AM05 gives Co$_3$Pd$_2$Ge$_2$Si$_3$ in No. 65 (remark: doubtful: it includes the strain energy of another functional's geometry) an E$_f$ of -0.32 eV/atom.
r²SCAN predicts that an isolated sheet of PbHgSe$_2$ (ε$_{biax}$ = +1.5% in plane) (remark: without LO-TO splitting) has an ω$_{max}$(Γ) of 155 cm⁻¹.